Simulation summary

Formula, Symmetry, System, Method, Remark, Result
Ti2RhGa3, P63/mmc, "Si substituting for Ga (11-fold site), 1 in 18", r2SCAN+SOC, -, DOS near E_F (about ±0.4 eV) 0.519 states/eV per atom
Zn3Se2Te, I-4m2, "S substituting for Se, 1 in 10", HSE06, -, theoretical largest energy gap near the Fermi level 2.075 eV; theoretical HOMO-LUMO gap 2.075 eV
barium calcium silicide (BaCaSi), #62, "(010) facet, d_slab = 12.5 Å", HSE06, -, electron affinity 2.32 eV
intermetallic MgY₂ZnCd₃, #8, -, r2SCAN, -, mean Zn–neighbor distance (5 nearest neighbors) 2.731 angstrom; mean Cd–neighbor distance (5 nearest neighbors) 2.888 angstrom
lithium barium calcium phosphide (Li₂BaCaP₂), #164, "(11-20) facet, d_slab = 6.6 Å", r2SCAN+SOC, doubtful: it includes the strain energy of another functional's geometry, surface formation energy 0.81 J/m²
Be3Zn4Te7, R3m, -, PET-OMat-S (machine-learned potential), -, incompressibility 48 GPa
hafnium zirconium nickel silicide (Hf₂ZrNi₄Si₄), #12, "v_Ni⁰ center, supercell size: 33 atoms, reference: pure elements", SevenNet-0 (machine-learned potential), -, ΔE_f 1.53 eV
CuSiF6, P-1, -, PBEsol+D3, -, maximum spin magnetic moment on a single atom 0.737 μ_B
Si₂GeSn, #166, "P_Si center (next to 1 Si and 3 Sn), 1/16 substitution", LAK, -, DOS near E_F (about ±0.4 eV) 0.185 states/eV per atom
alpha-NbO2, I41/a, "neutral O vacancy (site 4 of 4), 48-atom cell, Nb-rich", PBEsol, -, ΔE_f 1.86 eV
intermetallic Pt₂AuZn₇, #156, -, PBEsol, without LO-TO splitting, highest-frequency Γ mode without LO–TO splitting 232 1/cm
intermetallic LaPt₄CuGa₂, #166, "Zn_Ga center, 1/8 substitution", HSE06, -, substitution energy E_sub 0.60 eV
intermetallic Nb₁₄MoIn, #123, "v_Nb⁰ center (site 5 of 5), 32-atom simulation cell", r2SCAN, -, DOS near E_F (about ±0.4 eV) 1.029 states/eV per atom
rubidium rhodium hydride (Rb₃RhH₆), #225, "(110) facet, d_slab = 12.2 Å", PBEsol, -, surface formation energy 0.34 J/m²
calcium titanium oxide (CaTiO₃), #74, "S_O center (4-fold site), 1/24 substitution", r2SCAN, -, substitution energy E_sub 4.43 eV
In4GaP5, I-4m2, "(100) surface, 8.2 Å film", vdW-DF2, -, ionization potential (IP) 5.51 eV
Hf₅ZrC₃O₂, #1, -, r2SCAN, -, shear sound speed (polycrystalline) 3.230 km/s; Debye temperature Θ_D from the average sound velocity 450.7 K
Te₂As₂S, #2, -, mBEEF, -, theoretical direct band gap 0.379 eV
intermetallic BaRhCu₂, #160, -, PET-OMat-S (machine-learned potential), -, mean atomic volume 22.3 Å^3/atom
(100)-oriented intermetallic Pd₂Au₂Bi surface, #127, d_slab = 14.5 Å, MVS, -, DOS near E_F (about ±0.2 eV) 0.399 states/eV per atom
UCo4B, P6/mmm, "Sr substituting for U (18-fold site), 1 in 6", PBEsol, doubtful, DOS near E_F (about ±0.4 eV) 1.183 states/eV per atom; spin polarization ratio near the Fermi energy -32.39 %; total spin moment m_s of the cell 6.292 μ_B; maximum spin magnetic moment on a single atom 1.245 μ_B
KRbSnI6, Pc, -, r2SCAN, -, CBM effective mass 0.64 m₀
intermetallic Zn₄CdIn₃Ga₄, #107, -, HSE06, doubtful: it includes the strain energy of another functional's geometry, ZnInGa–ZnCdGa mixing energy (P4/nmm endmembers as reference) 3.860 meV per atom
calcium cobalt manganese germanide (CaCoMnGe₂), #119, "(100) facet, d_slab = 5.9 Å", PBEsol, -, average nearest-neighbor distance 2.456 angstrom; slab thickness between the outermost nuclei 4.277 angstrom; shortest interatomic distance 2.252 angstrom
lanthanum iodide (LaI₃), #63, "ultrathin sheet, 1 ML", r2SCAN+D3(BJ), -, ionization potential (IP) 6.31 eV
(110)-oriented Heusler ZrNi₂Ga surface, #225, d_slab = 4.3 Å, PET-MAD-S 1.6 (machine-learned potential), -, surface formation energy 1.68 J/m²
calcium tin oxide (CaSn₂O₃), #62, -, MS0, -, hole effective mass m_h* harmonically averaged over directions 1.112 m₀
intermetallic CoPt₆Ni₅, #65, -, PBEsol, -, net magnetization 0.63 μB/atom
hafnium titanium niobium nitride (HfTi₄NbN₆), #6, -, PBEsol, -, DOS near E_F (about ±0.4 eV) 0.395 states/eV per atom
lithium manganese antimonide (LiMnSb), #129, "S_Sb center, 1/8 substitution", SevenNet-l3i5 (machine-learned potential), -, substitution energy E_sub -1.44 eV
intermetallic Sc₄RhAg₃, #123, -, r2SCAN+rVV10, -, DOS near E_F (about ±0.4 eV) 0.749 states/eV per atom
Ca3Ir2Zn3, Cmcm, "(001) surface, 7.4 Å film", r2SCAN, -, WF 3.89 eV